Simulation summary

Formula & Space group & Theory & Phonon cutoff frequency [cm-1] & Mean vibrational frequency [cm-1] & Debye temperature θ_D from the average phonon frequency [K] & Maximum phonon gap [cm-1] & Vibrational energy at 0 K [meV per atom] & c_V(298 K) [J/(g K)] \\
\hline
cubic spinel zinc germanate & - & r2SCAN & 768 & 354 & 679 & 136 & 65.8 & 0.503 \\
Zn3As2O6 & P21/c & r2SCAN & 820 & 336 & 645 & 132 & 62.5 & 0.482 \\